Calculated properties

3C-SiC (F4̄3m, No. 216)
functional: PBE+D4
energy relative to the Cm phase: -881.0 meV atom⁻¹